According to DFT-PBE, the (111) surface plane of orthorhombic RuThB2 [Pnma] has an E_surf of 1.89 J/m2. At the DFT-PBE level, the (010) surface plane of orthorhombic Sn3Ir3La2Sr [Amm2] shows an E_surf of 0.89 J/m2. At the DFT (r2SCAN) level, hexagonal CsBePO4 (caesium beryllium phosphate) [P63mc] shows a magnetic moment of 0.00 μB per atom. At the DFT-PBE level, the (101) surface of D022 VNi3 [I4/mmm] (no spin) shows an E_surf of 2.82 J/m2. At the PBE with saddles level, Cu–Zr alloy (Zr content: 0.18%, crystallite size: 80 nm, grain boundary type: Σ5(100) twist) shows a residual solute content in the grains of 0.089 at%, a segregation energy E_seg of -0.913 eV and a log₁₀(tf/h) of 3.95. At the learned potential, on a structure that it relaxed and DFT didn't level, the (001) surface plane of tetragonal ZnIrLaAs2 [P4/nmm] shows a carbon adatom adsorption energy Ead predicted by an ML potential on its own relaxed structure of 4.63 eV, a CH3 adsorption energy from relaxation with a machine-learned potential of 0.82 eV and a carbon adsorption energy minus CH3 adsorption energy, relaxed and evaluated with a machine-learning interatomic potential of 3.80 eV. At the DFT-PBE level, tetragonal Nb5As4 [I4/m] shows a magnetic moment of 0.00 μB per atom. At the DFT (r2SCAN) level, hexagonal Ni2WP3 [P-6m2] shows a density of 8.35 g/cm³, an E_compound − E_competing phases of 36 meV/atom, a cohesive energy (E_coh) of 5.04 eV atom⁻¹ and a density of states at the Fermi energy of 0.31 per eV per atom. At the DFT (r2SCAN) level, the (20-1) surface plane of monoclinic RhCa2Si2 [C2/m] shows an E_surf of 0.64 J/m2. At the DFT (r2SCAN) level, tetragonal Hg2Pd [P4/mmm] shows a volume of 22.3 Å³/atom. At the DFT (r2SCAN) level, triclinic Ta12Ge16Si8H [P1] (spin-unpolarized) shows a density of 10.53 g/cm³, a cohesive energy (E_coh) of 5.57 eV atom⁻¹ and a density of states at the Fermi energy of 0.341 per eV per atom. According to r2SCAN+rVV10, hexagonal RuRa2H6 [P63mc] has a computed bandgap of 2.15 eV. According to DFT-PBE, monoclinic Cu5Mg3As4 [Pm] has a magnetic moment of 0.00 μB per atom. According to DFT (r2SCAN), trigonal Th5Zn2As2N6 [P-3m1] has a magnetic moment of 0.00 μB per atom. At the r2SCAN+rVV10 level, chalcopyrite SnMgAs2 shows a magnetic moment of 0.00 μB per atom. According to DD-RSH-CAM, rock-salt NaCl [Fm-3m] has a computed bandgap of 9.03 eV. Measurements on it find a band gap of 8.9 eV.